At the rev-vdW-DF2 level, Ru(PF2)2(PF3)2 on Ru(0001) shows a nearest-neighbour distance from adsorbate Ru to surface Ru of 2.64 angstrom, a d_min(P–Ru), adsorbate P to surface Ru of 2.30 angstrom, a length of the longest Ru-P bond within the adsorbed species of 2.43 angstrom and a length of the longest F-P bond within the adsorbed species of 1.65 angstrom.